crystal, symmetry, system, method, remark, result
low-cristobalite SiO2(101) (single-silanol coverage: 4.9 nm⁻²), -, "band of the O-H stretch of weakly hydrogen-bonded OH bonded to Si (one mode per cell) at the reacting site before the step O-MoCl4* + N2H4 → O-MoCl3(NHNH2)* + HCl (earlier: MoCl5 binds at O-H and loses Cl as HCl), 1.6 nm² cell", rev-vdW-DF2, such values missed their lab check in r2SCAN+rVV10, harmonic wavenumber 3529 cm-1
Ge, -, "pair made of a substitutional Bi atom and a substitutional N atom, at the measured lattice, charge 0, C3v symmetry, local vibrational mode: the only one, 2-fold degenerate", HSE06, -, "harmonic wavenumber (64-site cell, one k-point) 586 cm-1"
hydroxylated (-111)-oriented monoclinic HfO2 surface with 2.3 × 10¹⁴ terminal and 2.3 × 10¹⁴ bridging OH per cm², -, "band of the torsion of OH bonded to Hf (mixed with the motion of the slab's own bonds; one mode per cell) at the reacting site before the step O-H* + MoOCl4 → O-MoOCl3* + HCl, 1.3 nm² cell", rev-vdW-DF2, "such values missed their lab check in r2SCAN+rVV10; other bonds also changed, which the equation doesn't show; less sure, as it couples to atoms that were held", harmonic wavenumber 544 cm-1
zinc-blende GaAs, F-43m, "Zn on Ga's site next to interstitial Li, charge 0, C2v symmetry, local vibrational mode: the 2nd highest of 3", HSE06 at r2SCAN's lattice, -, "harmonic wavenumber (64-site cell, one k-point) 379 cm-1"
Mo(110) (clean), -, "band of the C-H stretch of CH3 bonded to In and Mo (the lower in wavenumber of 2 such; one mode per cell) at the reacting site after the step InMe3 → InMe2* + Me*, 1.1 nm² cell", rev-vdW-DF2, such values missed their lab check in r2SCAN+rVV10; the product may have lower forms, harmonic wavenumber 2504 cm-1
amorphous InGaZnO4 slab bearing 6.9 OH per square nanometer of surface, -, "band of the Ga-O stretch of OH bonded to Ga (one mode per cell) at the reacting site after the step O-H* + O-ZnEt* → (O)2Zn* + C2H6 (earlier: ZnEt2 binds at O-H and loses Et as C2H6), 1.2 nm² cell", PBEsol, "such values missed their lab check in r2SCAN+rVV10; one small patch, and a learned potential made the glass; the product may have lower forms", harmonic wavenumber 589 cm-1
"clean Si(001)-2×1, with its top two layers of Ge", -, "band of the scissor of AsH2 bonded to Ge (one mode per cell) at the reacting site after the step AsH3(g) → AsH2* + H* (at the two atoms of one dimer (bare Ge and bare Ge)), 2.4 nm² cell", PBEsol, the product may have lower forms, harmonic wavenumber 926 cm-1
β-Si3N4(0001) with 6.0 NH2/nm² and 6.0 NH/nm², -, "band of the symmetric C-H stretch of CH3 bonded to C (6 modes per cell) at the reacting site after the step N-H* + Mo(NtBu)2(NMe2)2 → N-Mo(NtBu)2(NMe2)* + HNMe2, 1.5 nm² cell", rev-vdW-DF2, such values missed their lab check in r2SCAN+rVV10; the product may have lower forms, harmonic wavenumber (intensity-weighted mean) 2936 cm-1
C-type Y2O3, -, "pair made of an Al atom occupying an Y lattice site and interstitial O, charge 0, C1 symmetry, local vibrational mode: the 2nd highest of 2, mainly a stretch of O-Al", PBEsol at r2SCAN's lattice, "its lab check passed, but had no case like this; may lie within the host's longitudinal optical band", harmonic wavenumber 618 cm-1
GaN, -, "pair made of a B atom occupying a Ga lattice site and a Fe atom occupying a Ga lattice site, charge 0, C1 symmetry, local vibrational mode: the 3rd highest of 7", RPBE at r2SCAN's lattice, may lie within the host's longitudinal optical band, harmonic wavenumber 747 cm-1
bare Al(111), -, "band of the symmetric C-H stretch of CH2 bonded to C and Ru (2 modes per cell) at the reacting site after the step Ru(dmbd)(CO)3 → Ru(dmbd)(CO)2* + CO* (dmbd = 2,3-dimethylbutadiene), 1.1 nm² cell", r2SCAN+rVV10, such values missed their lab check in r2SCAN+rVV10; the product may have lower forms, harmonic wavenumber (intensity-weighted mean) 3105 cm-1; anharmonic wavenumber (Morse estimate) 2977 cm-1; harmonic wavenumber with D in place of H 2257 cm-1
α-Al2O3, R-3c, "C on Al's site next to La on Al's site, charge 0, C1 symmetry, local vibrational mode: the highest of 3", RPBE at r2SCAN's lattice, "its lab check passed, but had no case like this", harmonic wavenumber 1281 cm-1
"Ru(0001), with a quarter layer of O in hcp hollows (2×2)", -, "band of the bend of CH bonded to two C and Ru (the 2nd highest in wavenumber of 5 such; 2 modes per cell) at the reacting site after the step RuCp2 → C10H9Ru* + H* (RuCp2 dissociates at a C-H bond of a ring), 1.0 nm² cell", r2SCAN+rVV10, such values missed their lab check in r2SCAN+rVV10; the product may have lower forms, harmonic wavenumber (intensity-weighted mean) 1266 cm-1; harmonic wavenumber with D in place of H 1078 cm-1
Cu(110) (clean), -, "band of the umbrella of CH3 bonded to N (mixed with the antisymmetric deformation of CH3 bonded to Si; 2 modes per cell) at the reacting site after the step SiMe3(NMe2) → SiMe3* + NMe2*, 1.1 nm² cell", PBEsol, such values missed their lab check in r2SCAN+rVV10; the product may have lower forms, harmonic wavenumber (intensity-weighted mean) 1357 cm-1
AlN, -, "pair made of a B atom occupying an Al lattice site and a Li atom occupying an Al lattice site, charge -2, C1 symmetry, local vibrational mode: the only one, mainly a stretch of N-B", r2SCAN, may lie within the host's longitudinal optical band, harmonic wavenumber 915 cm-1; harmonic wavenumber (¹⁰B in place of ¹¹B at the defect's B) 933 cm-1